Simulation summary

- Ti3W3C2N4 in P3m1, #156: LDA formation energy -1.03 eV per atom
- YLi2B2C in I4/mmm, #139: GGA-PBEsol (remark: without LO-TO splitting) highest zone-center phonon frequency 1404 cm⁻¹
- HgZnSSe in P4/mmm, #123: PET-OMat-S (machine-learned potential) shear modulus (Hill average) 27.17 GPa, Young's modulus (Hill average) 71.12 GPa, elastic constant C11 102.8 GPa, elastic constant C12 43.65 GPa, elastic constant C13 41.52 GPa, elastic constant C33 98.84 GPa
- Ag3Ni3Sn2 in P-4m2, #115: MACE-MPA-0 (machine-learned potential) volume 15.9 Å³ per atom